Calculated properties

Crystal & Symmetry & Method & Result \\
\hline
Ti3FeCo2 & P4/mmm, no. 123 & DFT-r2SCAN & minimum Ti–Fe interatomic distance 2.57 Å; minimum Ti–Co interatomic distance 2.58 Å \\
La6Zn2C & P21/c, no. 14 & DFT-r2SCAN & minimum La–C interatomic distance 2.58 Å; minimum La–Zn interatomic distance 3.09 Å \\